amorphous HfAl$_2$O$_5$ network, reaction Hf-O + HCl → Hf-Cl + H-O of one molecule with one Hf-O bond, at one 2.3 Å Hf–O bond chosen for a low-energy transition state, attacked Hf bonded to 7 O, leaving O bonded to 2 Al and 1 Hf at 99° and 128° to that bond, in the product
functional: r2SCAN+rVV10
remark: a learned potential made the glass; other bonds change too; the molecule falls apart with no barrier; the attacked bond doesn't fully break
r(Hf_attacked–O_leaving): 2.43 Å
distance of the molecule's chlorine atom from the attacked hafnium atom: 2.55 Å
Cl–H distance (Cl from the molecule, H the transferred atom): 2.46 Å
internuclear distance r from the migrating H to the leaving-group O: 0.98 Å